First-principles data

| crystal | system | functional | Ru-C bond length in the transition state (breaking bond) [Å] | transition-state imaginary-mode wavenumber with immobile slab atoms, sign dropped [cm^-1] | transition-state net Bader charge of the adsorbate [e] | ZPE correction to the forward barrier [eV] |
|---|---|---|---|---|---|---|
| the reaction Ru(Me-amd)2(CO)2* → Ru(Me-amd)2(CO)* + CO* on Ru(10-15) precovered with 1.8 Me-amd per nm² | 1.69 nm² cell, Me-amd: N,N'-dimethylacetamidinate | rev-vdW-DF2 | 3.17 | 136 | -1.37 | -0.06 |